When a neutral Br-on-Na antisite (site 1 of 2) in Na2CdSnBr6 in R3 (30-atom cell, from the pure elements) is calculated with LDA (remark: doubtful: it includes the strain energy of another functional's geometry), the formation enthalpy is 3.25 eV.
When a neutral Hf-on-Ni antisite in Hf4NiGe in I422 (24-atom cell, from the pure elements) is calculated with SCAN+rVV10 (remark: doubtful: it includes the strain energy of another functional's geometry), the formation enthalpy is 1.54 eV.